Simulation summary

rhombohedral NbAu4 (space group No. 166) by r2SCAN => computed band gap 0.00 eV
tetragonal SrNiSiN (space group No. 129), C on the N site, sublattice concentration 1/8 by r2SCAN => density of states within about 0.4 eV of the Fermi level 0.340 states/eV per atom
alpha-tin monoxide, Fe on the Sn site, sublattice concentration 1/16 by rVV10 => density of states within about 0.4 eV of the Fermi level 0.046 states/eV per atom, spin polarisation near the Fermi level -1.22 %, net spin moment of the cell 4 μB, largest spin moment on one atom 3.331 μB
orthorhombic Sc3CAs (space group No. 63), neutral C monovacancy, 30 atoms per supercell, pure elements as reference by rMS-RPBEl (remark: doubtful: it includes the strain energy of another functional's geometry) => formation energy 1.36 eV